Calculated properties

With PET-OMat-S (machine-learned potential), we obtain for ordered PbSe0.8Te0.2 in #12 a bulk modulus of 42 GPa. With PET-OMat-S (machine-learned potential), we obtain for PdNiGeSi in #25 a bulk modulus of 138 GPa. Calculations on ordered In0.8Al0.2P0.6Sb0.3As0.1 in #6 with PET-MAD-S 1.6 (machine-learned potential) yield a bulk modulus of 58 GPa. Calculations on MgSiO3 in #155 with rigid-ion Morse (force field) yield a bulk modulus of 215 GPa. In experiments on MgSiO3 (perovskite, Pnma), the bulk modulus is 247 GPa (single crystal, 298 K, isothermal, K0' = 4, X-ray diffraction compression). Calculations on CoNiCu2Al6 in #156 with EAM (force field) yield a bulk modulus of 89 GPa. Calculations on ordered Mg0.5Cd0.25Zn0.25O in #38 with r2SCAN yield a bulk modulus of 115 GPa. Calculations on TiHfZrNbO8 in Pmmm with MACE-MPA-0 (machine-learned potential) yield a bulk modulus of 205 GPa. Calculations on L10 NiPd with EAM (force field) yield a bulk modulus of 155 GPa. With MACE-MPA-0 (machine-learned potential), we obtain for Tl3GaAl4 in #166 a bulk modulus of 40 GPa. Calculations on HfMoZrTiO8 in #3 with PET-OMat-S (machine-learned potential) yield a bulk modulus of 169 GPa. With PET-OMat-S+D3(BJ) (machine-learned potential), we obtain for BaSbBr in #43 a bulk modulus of 26 GPa. Calculations on ordered HfSe0.5S1.5 in #8 with PET-MAD-S 1.6+D3(BJ) (machine-learned potential) yield a bulk modulus of 36 GPa.